DFT results

RPBE//rev-vdW-DF2 run on reaction Ru(CH2CHCHCH2)(PhEt)(g) + 14/5 N2H4(g) → Ru(s) + 4/5 PhEt(g) + 28/5 HCN(g) + 34/5 H2(g), PhEt: ethylbenzene (remark: this method missed its lab check, putting depositions too far uphill) finished: electronic reaction energy = 4.45 eV, reaction free energy with each gas at 1 bar (200 °C) = -3.74 eV, reaction free energy with each gas at 1 bar (300 °C) = -5.07 eV, reaction free energy with each gas at 1 bar (400 °C) = -6.41 eV
RPBE//rev-vdW-DF2 run on reaction MoOCl3(g) + 3/2 HCHO(g) → Mo(s) + CO2(g) + 1/2 CO(g) + 3 HCl(g) (remark: this method missed its lab check, putting depositions too far uphill) finished: electronic reaction energy = 0.47 eV, reaction free energy with each gas at 1 bar (200 °C) = -0.67 eV, reaction free energy with each gas at 1 bar (300 °C) = -0.88 eV, reaction free energy with each gas at 1 bar (400 °C) = -1.08 eV
rev-vdW-DF2 run on reaction Rh(EtCp)(cod)(g) + 9/4 CH3CH2OH(g) → Rh(s) + 9/4 CH2CO(g) + 15/2 C2H4(g), cod: 1,5-cyclooctadiene (remark: this method missed its lab check, putting depositions too far uphill) finished: electronic reaction energy = 7.59 eV, reaction free energy with each gas at 1 bar (200 °C) = 1.36 eV, reaction free energy with each gas at 1 bar (300 °C) = 0.22 eV, reaction free energy with each gas at 1 bar (400 °C) = -0.91 eV
RPBE//rev-vdW-DF2 run on reaction Ir(C2H4)2(acac)(g) + 16 H2O(g) → Ir(s) + 9 CO2(g) + 47/2 H2(g), acac: acetylacetonate (remark: this method missed its lab check, putting depositions too far uphill) finished: electronic reaction energy = 6.50 eV, reaction free energy with each gas at 1 bar (200 °C) = -5.76 eV, reaction free energy with each gas at 1 bar (300 °C) = -7.44 eV, reaction free energy with each gas at 1 bar (400 °C) = -9.18 eV
r2SCAN+rVV10//rev-vdW-DF2 run on the reaction Ir(CH2CHCH2)3(g) + AlH(CH3)2(g) → IrAl(s) + 11/2 C2H4(g) (remark: this method missed its lab check, putting depositions too far uphill) finished: electronic reaction energy = -1.43 eV, reaction free energy with each gas at 1 bar (200 °C) = -3.92 eV, reaction free energy with each gas at 1 bar (300 °C) = -4.42 eV, reaction free energy with each gas at 1 bar (400 °C) = -4.91 eV